Computed values

A neutral Ta vacancy in M'-TaYO4 (P2/c) (24-atom supercell, elemental reference states) was studied in GGA-PBE, where its formation energy equals 17.04 eV.
Within revPBE, a neutral S vacancy (next to 3 W) in WNbS4 (P-6m2) (24-atom supercell, elemental reference states) (remark: doubtful: it includes the strain energy of another functional's geometry) is found to have a formation energy of 3.00 eV.